First-principles data

tetragonal (P42/nmc) ZrO2 with La on 3.12% of the cation sites and V on 3.12% of the cation sites, stress-free, one quasi-random Zr30LaVO64 cell / r²SCAN+rVV10 / O effective coordination number: 3.2 / average bond length of O: 2.129 Å
amorphous In-Ga-Zn-O (In:Ga:Zn = 1:3:6), 21 Ga atoms, quenched structure 8, no defects / r²SCAN (remark: not checked against measurements; a learned potential made the glass) / width (standard deviation) of the distribution of initial-state 1s shifts over gallium atoms: 0.28 eV / most negative deviation of the initial-state gallium 1s binding energy from its mean: -0.53 eV / max. initial-state Ga 1s BE shift (vs. the mean of these Ga atoms): 0.66 eV